HSE06 predicts that Hf on Al's site next to O on N's site in wurtzite AlN [P63mc] (charge -1, spin 1/2, about Cs symmetry, nucleus: Al with 4 N at 1.86 to 1.90 Å, 3.32 Å from the atom with the most spin, mean of 2 alike) (remark: the sign means little, as η is near 1) has a quadrupole coupling eQVzz/h of ²⁷Al of -1.87 MHz and a field-gradient asymmetry η of 0.97.